Task: estimate the r2SCAN+U shifted to the HSE06 gap result for monoclinic MgMnV4O12 [#5].
Answer: lowest photon energy with direct absorption coefficient α_dir ≥ 1 μm⁻¹ 3.04 eV, computed absorption threshold measured from the band-gap energy 0.11 eV, lowest photon energy with direct absorption coefficient α_dir ≥ 10 μm⁻¹ 3.16 eV, α at 589 nm (direct transitions only) 0.00 per μm and ideal PCE at 0.5 μm absorber thickness (direct transitions only) 4.1 %

Q: What does r2SCAN+rVV10 shifted to the HSE06 gap give for triclinic C30H30Er2N2O16 [#2] (remark: 4f levels left out)?
A: The lowest photon energy with direct absorption coefficient α_dir ≥ 1 μm⁻¹ is 4.44 eV, the computed absorption threshold measured from the band-gap energy is 0.02 eV, the lowest photon energy with direct absorption coefficient α_dir ≥ 10 μm⁻¹ is 4.82 eV, the α at 589 nm (direct transitions only) is 0.00 per μm and the ideal PCE at 0.5 μm absorber thickness (direct transitions only) is 0.0 %.

Q: What does r2SCAN+U shifted to the HSE06 gap give for triclinic Zn3Fe9(PO4)8 [#2]?
A: The lowest photon energy with direct absorption coefficient α_dir ≥ 1 μm⁻¹ is 4.28 eV, the computed absorption threshold measured from the band-gap energy is 0.53 eV, the lowest photon energy with direct absorption coefficient α_dir ≥ 10 μm⁻¹ is 6.09 eV, the α at 589 nm (direct transitions only) is 0.00 per μm and the ideal PCE at 0.5 μm absorber thickness (direct transitions only) is 0.0 %.

Task: estimate the r2SCAN+U shifted to the HSE06 gap result for CeMgInCl6 [P-31c].
Answer: lowest photon energy with direct absorption coefficient α_dir ≥ 1 μm⁻¹ 5.17 eV, computed absorption threshold measured from the band-gap energy 0.80 eV, lowest photon energy with direct absorption coefficient α_dir ≥ 10 μm⁻¹ 6.64 eV, α at 589 nm (direct transitions only) 0.00 per μm and ideal PCE at 0.5 μm absorber thickness (direct transitions only) 0.0 %

Task: estimate the r2SCAN+rVV10 shifted to the HSE06 gap result for orthorhombic PmBr2Cl [#63] (remark: 4f levels left out).
Answer: lowest photon energy with direct absorption coefficient α_dir ≥ 1 μm⁻¹ 4.64 eV, computed absorption threshold measured from the band-gap energy 0.51 eV, lowest photon energy with direct absorption coefficient α_dir ≥ 10 μm⁻¹ 5.07 eV, α at 589 nm (direct transitions only) 0.00 per μm and ideal PCE at 0.5 μm absorber thickness (direct transitions only) 0.0 %

Task: estimate the r2SCAN shifted to the HSE06 gap with spin–orbit coupling result for Ba7H12At2 [P-6].
Answer: lowest photon energy with direct absorption coefficient α_dir ≥ 1 μm⁻¹ 3.90 eV, computed absorption threshold measured from the band-gap energy 0.27 eV, lowest photon energy with direct absorption coefficient α_dir ≥ 10 μm⁻¹ 4.24 eV, α at 589 nm (direct transitions only) 0.00 per μm and ideal PCE at 0.5 μm absorber thickness (direct transitions only) 0.1 %

Q: What does r2SCAN+U shifted to the HSE06 gap give for triclinic KCoCrF6 [#2]?
A: The lowest photon energy with direct absorption coefficient α_dir ≥ 1 μm⁻¹ is 4.43 eV, the computed absorption threshold measured from the band-gap energy is 0.28 eV, the lowest photon energy with direct absorption coefficient α_dir ≥ 10 μm⁻¹ is 6.15 eV, the α at 589 nm (direct transitions only) is 0.00 per μm and the ideal PCE at 0.5 μm absorber thickness (direct transitions only) is 0.0 %.

Q: What does r2SCAN+rVV10 shifted to the HSE06 gap give for monoclinic C4H9NO [#14]?
A: The lowest photon energy with direct absorption coefficient α_dir ≥ 1 μm⁻¹ is 6.72 eV, the computed absorption threshold measured from the band-gap energy is 0.09 eV, the lowest photon energy with direct absorption coefficient α_dir ≥ 10 μm⁻¹ is 7.15 eV, the α at 589 nm (direct transitions only) is 0.00 per μm and the ideal PCE at 0.5 μm absorber thickness (direct transitions only) is 0.0 %.